Calculated properties

Σ27(115) Cu GB with O_i in each of cavities 1 and 2 by r2SCAN meta-GGA → GB excess volume 1.44 Å, GB resistance-area product (RA) 2.493 fΩ m²